Computed values

r2SCAN+rVV10 run on bare a-Al2O3, surface Al atom (bonded to 3 O, and to Cl of the adsorbate; 0.1 Å below the adsorbate-free surface's top heavy atom) beside reacted HCl (split into Cl (on Al) and H (on O)), coverage = 0.90/nm2 (remark: one small patch, and a learned potential made the glass; other products may be lower) finished: Al-O bond length (min) = 1.71 angstrom, largest bond length d(Al–O) = 1.83 angstrom, d(Al–Cl_ads) = 2.12 angstrom